DFT results

MgBe2SeS2 (Cc), uniaxial strain ε = +1.2% along [001] by GGA-PBEsol → lowest optical phonon at the zone centre (negative if imaginary) 87.49 cm⁻¹
In2Al5N4As3 (Cm) by OFR2 → volume 16.0 Å³ per atom
SbN (C2/m) by HLE16 → computed smallest direct gap 1.862 eV
SnSiSSe3 (P3m1), using the SnGeSSe3 cell parameters by r2SCAN+D3(BJ) → mean distance to the nearest neighbour 2.568 Å, mean distance from the Si site to its 6 nearest neighbours 2.528 Å
Tl4I3Cl (Cm) by r2SCAN+rVV10 → density 7.019 g/cm³, mean distance to the nearest neighbour 3.198 Å, lattice constant a 8.907 Å, lattice constant b 10.40 Å, lattice constant c 6.713 Å, β of the conventional cell 110.1 °
NaLiSc2Te4 (I-4) by r²SCAN → volume 36.4 Å³ per atom
Sc6WO12 (R-3), [1-100], [0001] shear strain component = +1.8% by SevenNet-0 (machine-learned potential) (remark: without LO-TO splitting) → highest zone-center phonon frequency 781 cm⁻¹
AgCuGa2O4 (P-6m2), -3.6% biaxial strain in the (0001) plane, other dimensions held by r²SCAN → energy relative to the unstrained cell 35.85 meV/atom, mean in-plane stress, positive in tension -15.17 GPa